Calculations on orthorhombic Ga2GeO5 (space group Cmcm, no. 63) with DFT (r2SCAN) yield a shear modulus of 81.2 GPa, a Young's modulus of 215 GPa, a Poisson ratio of 0.33, a density of 5.67 g/cm³, a hydrostatic bulk modulus of 207 GPa and a universal anisotropy index of 0.62. Experiment gives Ga2GeO5 (Pnnm) a density of 4.98 g/cm³.
Calculations on tetragonal Sc2TiZnC (space group P4/mmm, no. 123) with DFT (r2SCAN) yield a shear modulus of 91.8 GPa, a Young's modulus of 218 GPa, a Poisson ratio of 0.19, a density of 4.27 g/cm³, a hydrostatic bulk modulus of 115 GPa and a universal anisotropy index of 0.09.